Computed values

At the r2SCAN level, a stack of monoclinic HfO2(010) between TiN(001) electrodes (interface 1) (remark: one small model of the interface; the same calculation in HSE06 failed its lab check on electron barriers) shows a hole barrier height from the Fermi level to the oxide VBM of 3.81 eV. At the PBEsol level, a stack of orthorhombic Hf0.5Zr0.5O2 between W(001) electrodes with 6.0 more O per nm² (interface 1) (remark: one small model of the interface; the same calculation in HSE06 failed its lab check on electron barriers) shows a hole barrier height from the Fermi level to the oxide VBM of 2.81 eV.